Calculated properties

Compound & Symmetry & Theory & Result \\
\hline
Rb$_{2}$LiYF$_{6}$ (rubidium lithium yttrium fluoride) & No. 225 & LDA & computed minimum vertical band gap 7.331 eV \\
ordered Mg$_{1.5}$Zn$_{0.5}$TiO$_{4}$ & No. 166 & SevenNet-l3i5 (machine-learned potential) & lowest zone-center optical phonon frequency (negative if imaginary) 127.0 cm^-1 \\